Computed values

amorphous SiO2 with 4.1 OH per nm², reaction O-H* + Ru(tmm)(CO)3 → O-Ru(CO)3(tmm·H)* (Ru(tmm)(CO)3 = tricarbonyl(trimethylenemethane)ruthenium) at a full inhibitor layer of 1,2,4-triazole (bound by triazole + OH* → C2H2N3* + H2O; 3.4 per nm²), 1.45 nm² cell, gas at 10 Pa by transition-state theory on HSE06-D3(BJ)//r2SCAN+rVV10 (remark: not checked against measurements; an unconfirmed saddle; one patch of a glass that a learned potential made; the slab has a lower form; with estimated vibrations) -> log10(k/s⁻¹) from the adsorbed state at 250 °C -9.5